Within r2SCAN+U, La₂CuIrO₆ in P2₁/m, no. 11 is found to have an average net Bader charge per La atom of 2.16 e, an average net Bader charge per Cu atom of 1.16 e, an average net Bader charge per Ir atom of 1.71 e and an average net Bader charge per O atom of -1.20 e.